Simulation summary

magnesium monoxide (MgO) (space group No. 225), Mg monovacancy paired with Mg-site Na (VMg–NaMg), charge 0, spin 3/2, about Cs symmetry, nucleus: Na with 6 O at 2.21 to 2.25 Å, part of the defect, 2.25 Å from the atom with the most spin
functional: DD-PBE0 on HSE06 geometries
remark: the isotropic part lacks core polarization
isotropic ²³Na hyperfine coupling a: -1.92 MHz
axial ²³Na hyperfine coupling b (A∥ = a + 2b): -0.57 MHz